Calculated properties

hybrid DFT (HSE06) run on interstitial H near the interface of pseudomorphic Si0.75Ge0.25 on Si(001), bonded to 2 Si (charge +1) or 1 Si (charge -1), 4.1 Å into Si from interface 1 (remark: one site in one model; its depth differs with its charge) finished: spin-only total magnetic moment of the supercell, charge state +1 = 0.00 Bohr magnetons, shortest interatomic distance from the H atom to a bonded neighbour, Si, charge state +1 = 1.587 Å, intrinsic atomic orbital (IAO) partial charge of H in charge state +1 = -0.14 e
hybrid DFT (HSE06) run on O vacancy with 2 H added, near the interface between amorphous SiO2 and the amorphous InGaZnO4 beneath it (model 2), 0.4 Å from interface 1 on the amorphous SiO2 side (remark: one site in one model) finished: spin-only total magnetic moment of the supercell, charge state +2 = 0.00 Bohr magnetons
hybrid DFT (HSE06) run on Br on S's site in free-standing monolayer 2H-MoS2 (remark: such sites, shapes and spins missed their lab check) finished: total magnetic moment (spin only) in charge state -1 = 2 Bohr magnetons, shortest Br–Mo interatomic distance at charge -1 = 2.66 Å, Bader partial charge on the Br atom, cell charge -1 = -0.48 e
hybrid DFT (HSE06) run on C3≡Si• center with its central Si replaced by N near the polar-face 4H-SiC/SiO2 interface, 0.8 Å from the SiO2/4H-SiC(0001) Si-face interface (interface 1), on the 4H-SiC side (remark: one site in one model) finished: spin-only total magnetic moment of the supercell, charge state -2 = 0.00 Bohr magnetons, shortest interatomic distance from the N atom to a bonded neighbour, C, charge state -2 = 1.515 Å, intrinsic atomic orbital (IAO) partial charge of N in charge state -2 = -0.59 e
r2SCAN+rVV10 run on single krypton atom on a pristine suspended graphene membrane, at the transition state for permeation (remark: bonds of the sheet break open) finished: total spin magnetic moment = 0.00 Bohr magnetons, size of the largest atomic moment that opposes the main one (in its PAW sphere) = 0.21 μB, size of the largest atomic moment (in its PAW sphere) = 0.53 μB
r2SCAN+rVV10 run on one Ne atom on free-standing monolayer 1H-MoS2 with one Mo vacancy, in its well within the opening finished: total spin magnetic moment = 0.00 Bohr magnetons
hybrid DFT (HSE06) run on O vacancy with 2 added H atoms near the amorphous Al2O3/amorphous InGaZn4O7 interface, 1.0 Å from interface 1 on the amorphous InGaZn4O7 side (remark: one site in one model) finished: spin-only total magnetic moment of the supercell, charge state +1 = 1 Bohr magnetons, largest local magnetic moment by Hirshfeld analysis, on Ga, charge state +1 = 0.20 Bohr magnetons
rev-vdW-DF2 on r2SCAN+rVV10 geometries run on pristine free-standing hexagonal SiO2 bilayer with one N atom on it, at the transition state for permeation finished: total spin magnetic moment = 3 Bohr magnetons
hybrid DFT (HSE06) run on antimony substituting for a threefold-coordinated silicon atom bonded to three nitrogen atoms close to the interface of SiO2 on Si3N4, 2.0 Å from interface 1 on the amorphous Si3N4 side (remark: one site in one model) finished: spin-only total magnetic moment of the supercell, charge state -1 = 1 Bohr magnetons, shortest interatomic distance from the Sb atom to a bonded neighbour, N, charge state -1 = 2.011 Å, intrinsic atomic orbital (IAO) partial charge of Sb in charge state -1 = 1.21 e, largest local magnetic moment by Hirshfeld analysis, on Si, charge state -1 = 0.47 Bohr magnetons
hybrid DFT (HSE06) run on Si dangling bond (backed by two Si and one O) with B in place of the Si near the interface of HfO2/SiO2 on Si(001), 0.6 Å beneath the top (001) surface of Si in contact with SiO2, interface 1 (remark: one site in one model; its depth differs with its charge) finished: spin-only total magnetic moment of the supercell, charge state +2 = 0.00 Bohr magnetons, shortest interatomic distance from the B atom to a bonded neighbour, O, charge state +2 = 1.328 Å, intrinsic atomic orbital (IAO) partial charge of B in charge state +2 = 0.36 e, largest local magnetic moment by Hirshfeld analysis, on Si, charge state +2 = -0.14 Bohr magnetons
hybrid DFT (HSE06) run on an O vacancy near the interface of amorphous Al2O3 on amorphous InGa3Zn2O8, 6.5 Å into the amorphous InGa3Zn2O8 from interface 2, at a site bonded to 1 Ga + 2 In + 1 Zn (remark: one site in one model) finished: spin-only total magnetic moment of the supercell, charge state +2 = 0.00 Bohr magnetons, shortest Ga-Zn distance across the vacancy in charge state +2 = 3.16 Å
hybrid DFT (HSE06) run on interstitial H near the interface of amorphous Al2O3 on amorphous In3GaZn2O8, 0.2 Å into the amorphous Al2O3 from interface 2, bonded to 1 O at charge +1, bonded to 1 Ga at charge -1 (remark: one site in one model; the H stays a proton, with its electrons on the stack's own atoms) finished: spin-only total magnetic moment of the supercell, charge state 0 = 1 Bohr magnetons, shortest interatomic distance from the H atom to a bonded neighbour, O, charge state 0 = 0.984 Å, intrinsic atomic orbital (IAO) partial charge of H in charge state 0 = 0.33 e, largest local magnetic moment by Hirshfeld analysis, on Ga, charge state 0 = 0.40 Bohr magnetons
hybrid DFT (HSE06) run on germanium dangling bond back-bonded to three oxygen atoms near the interface of GeO2 with Ge(001), 3.6 Å from interface 2 on the amorphous GeO2 side (remark: one site in one model) finished: spin-only total magnetic moment of the supercell, charge state +1 = 0.00 Bohr magnetons, shortest interatomic distance from the Ge atom to a bonded neighbour, O, charge state +1 = 1.705 Å, intrinsic atomic orbital (IAO) partial charge of Ge in charge state +1 = 1.67 e
hybrid DFT (HSE06) run on As3≡Ga• dangling bond near the HfO2/GaAs(110) interface, 0.9 Å deep in GaAs from interface 2, the bottom (110) face of GaAs in contact with HfO2 (remark: one site in one model) finished: spin-only total magnetic moment of the supercell, charge state 0 = 1 Bohr magnetons, shortest interatomic distance from the Ga atom to a bonded neighbour, As, charge state 0 = 2.507 Å, intrinsic atomic orbital (IAO) partial charge of Ga in charge state 0 = -0.02 e, largest local magnetic moment by Hirshfeld analysis, on Ga, charge state 0 = 0.43 Bohr magnetons
RPBE-D3(0) on r2SCAN+rVV10 geometries run on individual C atom on a suspended single-layer h-BN membrane with an isolated nitrogen monovacancy, the relaxed defect's two sides differ, and one is called the upper, where it lands from above finished: total spin magnetic moment = 1 Bohr magnetons
hybrid DFT (HSE06) run on Cu adsorbed on free-standing monolayer 1T-SnS2 (remark: such sites, shapes and spins missed their lab check) finished: total magnetic moment (spin only) in charge state +2 = 1 Bohr magnetons, shortest Cu–S interatomic distance at charge +2 = 2.21 Å, Cu height above the top atomic layer in charge state +2 = 1.13 Å, Bader partial charge on the Cu atom, cell charge +2 = 0.74 e, total magnetic moment (spin only) in charge state +1 = 0.0 Bohr magnetons, shortest Cu–S interatomic distance at charge +1 = 2.21 Å
r2SCAN+rVV10 run on individual S atom on a suspended single-layer h-BN membrane with an isolated nitrogen monovacancy, through-sheet diffusion saddle point, relaxed defect differs above and below, one side chosen as upper finished: total spin magnetic moment = 1 Bohr magnetons
hybrid DFT (HSE06) run on O vacancy with 2 added H atoms near the amorphous HfO2/amorphous InGa3Zn2O8 interface, 1.0 Å from interface 1 on the amorphous HfO2 side (remark: one site in one model; the passivant doesn't stay bonded at the defect) finished: spin-only total magnetic moment of the supercell, charge state +3 = 1 Bohr magnetons, largest local magnetic moment by Hirshfeld analysis, on Hf, charge state +3 = 0.41 Bohr magnetons
hybrid DFT (HSE06) run on oxygen-vacancy–nitrogen complex near the interface of an amorphous HfO2 film on amorphous In2O3, 2.4 Å from interface 1 on the amorphous In2O3 side (remark: one site in one model) finished: spin-only total magnetic moment of the supercell, charge state +4 = 1 Bohr magnetons, shortest interatomic distance from the N atom to a bonded neighbour, O, charge state +4 = 1.323 Å, intrinsic atomic orbital (IAO) partial charge of N in charge state +4 = 0.13 e, largest local magnetic moment by Hirshfeld analysis, on N, charge state +4 = 0.57 Bohr magnetons
hybrid DFT (HSE06) run on interstitial H near the interfaces of Hf0.5Zr0.5O2 on an interfacial SiO2 layer on Si(001), d = 1.6 Å into a-SiO2 from interface #1, Si(001) (upper face)/SiO2, CN = 1 (to Si) for q = +1, CN = 1 (to Si) for q = -1 (remark: one site in one model; its depth differs with its charge) finished: spin-only total magnetic moment of the supercell, charge state -1 = 0.00 Bohr magnetons, shortest interatomic distance from the H atom to a bonded neighbour, Si, charge state -1 = 1.446 Å, intrinsic atomic orbital (IAO) partial charge of H in charge state -1 = -0.16 e
hybrid DFT (HSE06) run on V_Si near the SiO2/Si(110) interface, 6.7 Å into the Si from interface 1, Si coordination 4 (remark: one site in one model) finished: spin-only total magnetic moment of the supercell, charge state -2 = 0.00 Bohr magnetons, closest Si–Si distance across the vacancy at charge -2 = 2.62 Å
hybrid DFT (HSE06) run on bismuth-doped phosphorene, bismuth on the phosphorus site, free-standing monolayer (remark: such sites, shapes and spins missed their lab check) finished: total magnetic moment (spin only) in charge state 0 = 0.0 Bohr magnetons, shortest Bi–P interatomic distance at charge 0 = 2.62 Å, Bader partial charge on the Bi atom, cell charge 0 = 0.73 e
hybrid DFT (HSE06) run on Si dangling bond (backed by two Ge and one Si) with added CH3 near the interface of HfO2/SiO2 on Si0.75Ge0.25(001) strained to Si, 0.6 Å deep in Si0.75Ge0.25 from interface 4, the bottom (001) face of Si0.75Ge0.25 in contact with SiO2 (remark: one site in one model) finished: spin-only total magnetic moment of the supercell, charge state 0 = 0.00 Bohr magnetons
hybrid DFT (HSE06) run on an N vacancy near the interface of Al2O3 on GaN(0001), 4.1 Å into the GaN from interface 1, the Ga face, (0001), of GaN against Al2O3, at a site bonded to 4 Ga (remark: one site in one model) finished: spin-only total magnetic moment of the supercell, charge state +1 = 0.00 Bohr magnetons, closest Ga–Ga distance across the vacancy at charge +1 = 3.21 Å
hybrid DFT (HSE06) run on an O vacancy near the interface of orthorhombic Hf0.5Zr0.5O2(100) on amorphous SiO2, 4.5 Å into the orthorhombic Hf0.5Zr0.5O2 from interface 1, at a site bonded to 2 Hf + 1 Zr (remark: one site in one model) finished: spin-only total magnetic moment of the supercell, charge state 0 = 0.00 Bohr magnetons, shortest Zr-Hf distance across the vacancy in charge state 0 = 3.50 Å
HSE06+D3(BJ) run on two-Hf-backed O dangling-bond trap near the amorphous HfO2/single-layer MoS2 interface, 1.2 Å from interface 1 on the amorphous HfO2 side (remark: one site in one model) finished: spin-only total magnetic moment of the supercell, charge state 0 = 1 Bohr magnetons, shortest interatomic distance from the O atom to a bonded neighbour, Hf, charge state 0 = 2.145 Å, intrinsic atomic orbital (IAO) partial charge of O in charge state 0 = -0.50 e, largest local magnetic moment by Hirshfeld analysis, on O, charge state 0 = 0.82 Bohr magnetons
hybrid DFT (HSE06) run on Si•(Si₂Ge) dangling bond near the HfO2/SiO2/Si0.5Ge0.5(001) interface with the Si0.5Ge0.5 held to the Si in-plane lattice, 0.6 Å deep in Si0.5Ge0.5 from interface 4, the bottom (001) face of Si0.5Ge0.5 in contact with SiO2 (remark: one site in one model) finished: spin-only total magnetic moment of the supercell, charge state 0 = 1 Bohr magnetons, closest-neighbor bond length of the Si atom, to another Si, charge state 0 = 2.326 Å, intrinsic atomic orbital (IAO) partial charge of Si in charge state 0 = -0.03 e, largest local magnetic moment by Hirshfeld analysis, on Si, charge state 0 = 0.54 Bohr magnetons
DFT (r2SCAN) run on one Li atom incorporated in the a-SiC:H network with 42% H, charge state +1, averaged over cells (remark: the glass is a bond-switching model) finished: total magnetization at the diffusion saddle point = 0 Bohr magnetons, nearest-neighbour distance of Li at the migration saddle point = 1.81 Å, E_strain(TS) of the amorphous host, migration = 0.00 eV
hybrid DFT (HSE06) run on an N vacancy near the interface of Si3N4 on the polar faces of GaN, 5.5 Å into the amorphous Si3N4 from interface 1, the Ga face, (0001), of GaN against Si3N4, at a site bonded to 3 Si (remark: one site in one model) finished: spin-only total magnetic moment of the supercell, charge state +1 = 0.00 Bohr magnetons, closest Si–Si distance across the vacancy at charge +1 = 2.48 Å
hybrid DFT (HSE06) run on nitrogen vacancy near the Si3N4/Si(111) interface, at a depth of 4.2 Å in amorphous Si3N4 from interface 2, 3-fold coordinated by Si (remark: one site in one model) finished: spin-only total magnetic moment of the supercell, charge state +1 = 0.00 Bohr magnetons, closest Si–Si distance across the vacancy at charge +1 = 2.46 Å
hybrid DFT (HSE06) run on W substitutional at the Mo site of freestanding single-layer 2H-MoSe2 (remark: such sites, shapes and spins missed their lab check) finished: total magnetic moment (spin only) in charge state 0 = 0.0 Bohr magnetons, shortest W–Se interatomic distance at charge 0 = 2.52 Å, Bader partial charge on the W atom, cell charge 0 = 1.20 e
hybrid DFT (HSE06) run on an O vacancy with 2 La in place of 2 Hf beside it near the interface of amorphous HfO2 on amorphous In3GaZn2O8, 0.1 Å into the amorphous HfO2 from interface 1 (remark: one site in one model) finished: spin-only total magnetic moment of the supercell, charge state 0 = 0.00 Bohr magnetons